Calculated properties

r2SCAN+rVV10 run on H-terminated Si(100)-(2×1), one H per dimer atom, etch step H(g) → H (on its neighbour Ge), with the surface's Si-Ge parted (the first reaction of H• near the Si-Ge back bond of (*Ge)2(*GeH)SiH; Ge in place of three of the site's Si neighbours), 1.18 nm² cell finished: bond distance of the new Ge–H bond in the final state = 1.56 Å
r2SCAN+rVV10 run on Si0.5Ge0.5(100)-(2×1), with one F on each dimer atom, etch step (*Ge)2GeF2 + H(g) → (*Ge)GeHF2 + *Ge• (H• breaking the Ge-Ge back bond; once the site has reacted with 1 F2), 1.22 nm² cell (remark: its electronic state is in doubt; one random arrangement of the alloy) finished: bond distance of the new Ge–H bond in the final state = 1.52 Å